Computed values

BaSr2Al2 (Cmc21) / r²SCAN+rVV10 / elastic constant (C11) 50.6 GPa / elastic constant (C12) 11.0 GPa / elastic constant (C13) 12.6 GPa / elastic constant (C22) 35.1 GPa / elastic constant (C23) 11.0 GPa / elastic constant (C33) 26.3 GPa
Np2Cl8F (P-1) / r²SCAN+rVV10 / elastic constant (C45) 3.7 GPa / elastic constant (C46) -3.4 GPa / elastic constant (C56) -2.9 GPa
Mn2AlSi (Pmmm) / r²SCAN / elastic constant (C11) 264 GPa / elastic constant (C12) 75.5 GPa / elastic constant (C13) 11.5 GPa / elastic constant (C22) 175 GPa / elastic constant (C23) 70.0 GPa / elastic constant (C33) 284 GPa
Ti2Pd3Au6 (#12) / r²SCAN / elastic constant (C46) -1.0 GPa